Computed values

compound	symmetry	method	theoretical excess of the smallest direct bandgap over the fundamental bandgap at the DD-RSH-CAM level [eV]
Lu4W3Mo3O24	#5	DD-RSH-CAM with spin-orbit coupling	0.03
YPaBr8	I-4	DD-RSH-CAM with spin-orbit coupling	0.00
GaAlPoTe4	#82	DD-RSH-CAM with spin-orbit coupling	0.25
rubidium lead bromide (RbPbBr3)	#62	DD-RSH-CAM with spin-orbit coupling	0.16
calomel (mercurous chloride)	-	DD-RSH-CAM with spin-orbit coupling	0.60
Ca2(CN2)I2	C2/m	DD-RSH-CAM with spin-orbit coupling	0.00
KAlSiS4	#82	DD-RSH-CAM	0.10
K2BaSrAs2	#26	DD-RSH-CAM with spin-orbit coupling	0.08
Sr3PbI4F4	#99	DD-RSH-CAM with spin-orbit coupling	0.00
Rb5NaSe3	Amm2	DD-RSH-CAM with spin-orbit coupling	0.00
Hg3S2	#154	DD-RSH-CAM with spin-orbit coupling	0.16
KCdP	#187	DD-RSH-CAM with spin-orbit coupling	0.12
rhombohedral perovskite cesium germanium iodide	-	DD-RSH-CAM with spin-orbit coupling	0.01
Ag3Al2Te4I	I-4m2	DD-RSH-CAM with spin-orbit coupling	0.00
Tl2BiF5	#11	DD-RSH-CAM with spin-orbit coupling	0.03
NaLiTe	#189	DD-RSH-CAM with spin-orbit coupling	0.02
Li4Al3H12(BH4)	#82	DD-RSH-CAM	0.46
SrCa2F6	#71	DD-RSH-CAM with spin-orbit coupling	0.12
CsBiS2	#166	DD-RSH-CAM with spin-orbit coupling	0.41
cristobalite-like boron phosphate	-	DD-RSH-CAM	0.26
wurtzite beryllium oxide	#186	DD-RSH-CAM	0.00
GeNCl	#29	DD-RSH-CAM with spin-orbit coupling	0.01
NaCaBe2F7	#33	DD-RSH-CAM	0.00
Cs2KAg3P2	#166	DD-RSH-CAM with spin-orbit coupling	0.16
TlBi2O4Br	#123	DD-RSH-CAM with spin-orbit coupling	0.80
cotunnite-type lead bromide	#62	DD-RSH-CAM with spin-orbit coupling	0.09
beryllium carbonate (BeCO3)	#40	DD-RSH-CAM	0.34
LiHg2InTe4	#121	DD-RSH-CAM with spin-orbit coupling	0.00
NaGe2Cl5	#5	DD-RSH-CAM with spin-orbit coupling	0.45
BeGa2S4	#121	DD-RSH-CAM with spin-orbit coupling	0.00
Li3Al2H8(BH4)	#1	DD-RSH-CAM	0.06
barium thiosilicate (Ba2SiS4)	#62	DD-RSH-CAM with spin-orbit coupling	0.01